Simulation summary

compound	system	theory	remark	e33 [C/m²]	e31 [C/m²]	e15 [C/m²]	e31,f [C/m²]
wz-GaN with a cation-site Sc concentration of 25%	(0001) film, 0% biaxial strain, one Ga36Sc12N48 SQS, single-domain	DFT-r2SCAN	not checked against measurements	1.43	-0.49	-0.25	-1.11